DFT results

crystal	system	method	remark	defect formation energy [eV]
Heusler Au2InZr	H_i (q = 0), 32-atom cell, from the pure elements	N12	doubtful: it includes the strain energy of another functional's geometry	1.17